hybrid DFT (HSE06) predicts that substitutional B on the O site in anti-CdI2-type dititanium oxide (1/9 substitution) has a substitution energy of 4.29 eV.
hybrid DFT (HSE06) gives substitutional Ga on the Si site in PtRuCaSi₂ (I4̄m2) (1/10 substitution) (remark: doubtful: it includes the strain energy of another functional's geometry) a substitution energy of 0.63 eV.